TPSS predicts that cubic Zn5Sc (space group F-43m) (lattice parameters set to ScCu5 values) has a DOS within ~0.2 eV of E_F of 0.366 states/eV per atom.
B3LYP gives monoclinic AlCsSe3 (space group Cc) a bulk modulus B_0 of 10 GPa.
DFT (r2SCAN) predicts that In2Se (space group P-3m1) (-0.5% biaxial strain in the (11-20) plane) has a lowest zone-centre optic mode frequency (negative when imaginary) of 79.51 cm⁻¹.
DFT (LDA) gives hexagonal Rh2Zr (space group P63/mmc) a mean atomic volume of 15.4 Å3/atom.
vdW-DF gives orthorhombic HfInF5 (space group Imm2) an enthalpy of formation of -3.42 eV/atom.
PET-OMAD-S (machine-learned potential) predicts that anti-K2NiF4-type Ca4As2O has a mean atomic volume of 22.1 Å3/atom.
PET-OMat-S (machine-learned potential) predicts that orthorhombic NiCoZrHf (space group Amm2) ((001) biaxial strain, ε = -2%) has a mean atomic volume of 16.0 Å3/atom.
LAK predicts that BaLa2Co (space group R3m) has a DOS within ~0.2 eV of E_F of 0.954 states/eV per atom and an avg. Fermi velocity v_F of 3.074 10⁵ m/s.